| Compound | Symmetry | Case | Theory | Remark | Result | expt. |
|---|---|---|---|---|---|---|
| Zn4Pb2Se4TeS | Cm | on the lattice of Zn4Hg2Se4TeS | PET-MAD-S 1.6 (machine-learned potential) | without LO-TO splitting | highest zone-center phonon frequency 273 cm-1 | - |
| CoIrGe2 | Pmn21 | +2% uniaxial strain along [010] | MS-PBEl | - | theoretical band gap 0.00 eV | - |
| RuPdAl2 | P4/mmm | - | r2SCAN meta-GGA | - | bulk modulus 203 GPa | - |
| cubic PbLiNa2 | F-43m, cubic | - | DFT-LDA | - | lowest optical phonon at the zone centre (negative if imaginary) 107.2 cm⁻¹ | - |
| hexagonal AgBaGe | P-6m2, hexagonal | - | HSE06 hybrid DFT | doubtful: it includes the strain energy of another functional's geometry | formation energy -0.38 eV/atom | - |
| tetragonal AgCs2Cl7 | I4/mmm, tetragonal | - | BEEF-vdW | - | volume 34.2 Å³/atom | - |
| B4P3N | Imm2 | +3% biaxial strain in the (010) plane | GW (G0W0@HSE06) | - | theoretical band gap 1.18 eV | - |
| tetragonal Y2SbTe | P4/mmm, tetragonal | - | DFT-LDA | - | volume 27.5 Å³/atom | - |
| orthorhombic Sc4Sb3S | Cmmm, orthorhombic | - | GGA-PBEsol | - | density of states within about 0.2 eV of the Fermi level 0.349 states/eV per atom; shear modulus (Hill average) 44.27 GPa; Young's modulus (Hill average) 111.6 GPa; Poisson's ratio (Hill average) 0.260; longitudinal speed of sound in a polycrystal 5.074 km/s; transverse speed of sound in a polycrystal 2.889 km/s | - |
| rhombohedral Bi2BeK4 | R-3m, rhombohedral | - | GGA-PBEsol | doubtful | static dielectric constant 9.1 | - |
| orthorhombic Ga5Hf3 | Pmmm, orthorhombic | - | HSE12 | - | volume 17.7 Å³/atom | - |
| orthorhombic MnB2 | Cmmm, orthorhombic | - | OFR2 | not the ground state | net magnetic moment 0.61 μB/atom | MnB2 (AlB2 type, P6/mmm): saturation moment per atom = 0.0833 μB (bulk magnetic measurements) |
| trigonal Mn2CaAs2 | P-3m1, trigonal | +3% biaxial strain in the (0001) plane | GGA-PBEsol | not the ground state | volume 18.8 Å³/atom | - |
| L12 Pt3Ti | - | -1% uniaxial strain along [111] | MGGAC | - | density of states within about 0.2 eV of the Fermi level 0.331 states/eV per atom; mean Fermi velocity 2.855 10⁵ m/s | - |
| tetragonal Ga4NAs2Sb | I-42m, tetragonal | at 1.5 GPa | B1WC | - | volume 19.6 Å³/atom | - |
| orthorhombic NbCuAuAgTe4 | P222, orthorhombic | - | GGA-PBEsol | without LO-TO splitting | highest zone-center phonon frequency 244 cm-1 | - |
| tetragonal KCsS | P4/nmm, tetragonal | - | WC | - | mean electron effective mass 0.30 m_e | - |
| rhombohedral MgSrC2O6 | R-3, rhombohedral | - | HSEsol | - | volume 11.2 Å³/atom | - |
| infinite-layer CuSrO2 | P4/mmm, tetragonal | - | MS-PBEl | - | volume 13.6 Å³/atom | - |
| tetragonal Ag5Nb | P4/mmm, tetragonal | - | vdW-DF3-opt1 | - | formation energy 0.08 eV/atom | - |
| rhombohedral ZnMg5O6 | R32, rhombohedral | +1% biaxial strain in the (0001) plane | PET-OMat-S (machine-learned potential) | - | volume 11.6 Å³/atom | - |
| chalcopyrite GaCuSe2 | I-42d, tetragonal | - | HSE06 hybrid DFT | - | theoretical band gap 1.36 eV | band gap = 1.68 eV (chalcopyrite) |
| monoclinic HgTi2I4 | C2/m, monoclinic | - | r2SCAN meta-GGA | - | formation energy -0.81 eV/atom | - |
| tetragonal Cu2Ni | I4/mmm, tetragonal | - | HSE06 hybrid DFT | - | formation energy 0.10 eV/atom | - |
| BaPt4Au | P-6m2 | - | HSE06 hybrid DFT | - | longitudinal speed of sound in a polycrystal 3.841 km/s; transverse speed of sound in a polycrystal 2.001 km/s; elastic Debye temperature 246.8 K | - |
| LaYCuZn | P4mm | - | LAK | - | density of states within about 0.2 eV of the Fermi level 0.917 states/eV per atom; mean Fermi velocity 3.178 10⁵ m/s | - |
| rock-salt PbSe | Fm-3m, cubic | +5.4% shear strain between [001] and [110] | HSE06 hybrid DFT | without LO-TO splitting | highest zone-center phonon frequency 44 cm-1 | unstrained PbSe (Fm-3m): zone-centre TO phonon = 44 cm⁻¹ (300 K) |
| hexagonal Ga2CuAgO4 | P-6m2, hexagonal | - | GGA-PBEsol | - | lowest optical phonon at the zone centre (negative if imaginary) 46.86 cm⁻¹ | - |
| hexagonal AlAg6Cd | P-6m2, hexagonal | - | MACE-MPA-0 (machine-learned potential) | - | formation energy -0.05 eV/atom | - |
| monoclinic RbCsH4N2 | Pm, monoclinic | - | GGA-PBEsol | - | formation energy -0.38 eV/atom | - |
| cubic CaSrSi | F-43m, cubic | - | DFT-LDA | - | elastic constant C44 15.87 GPa; Poisson's ratio (Hill average) 0.265; longitudinal speed of sound in a polycrystal 4.885 km/s; transverse speed of sound in a polycrystal 2.764 km/s; elastic Debye temperature 289.1 K | - |
| BeLiAgGeS4 | I-4 | - | HSE06 hybrid DFT | without LO-TO splitting | highest zone-center phonon frequency 560 cm-1 | - |